First-principles data

Q: What does r2SCAN give for VMnCo4Ga2 (R-3m) (remark: metallic, and in good metals electrons carry most of the heat)?
A: The B/G is 1.85, the longitudinal speed of sound is 6.18 km/s, the transverse acoustic velocity is 3.46 km/s, the average acoustic velocity is 3.85 km/s, the Debye temperature T_D is 505 K and the κ_ph,min is 1.4 W m-1 K-1.

Q: What does r2SCAN give for SrY5 (No. 38) (remark: metallic, and in good metals electrons carry most of the heat)?
A: The B/G is 1.52, the longitudinal speed of sound is 3.97 km/s, the transverse acoustic velocity is 2.35 km/s, the average acoustic velocity is 2.61 km/s, the Debye temperature T_D is 235 K and the κ_ph,min is 0.44 W m-1 K-1.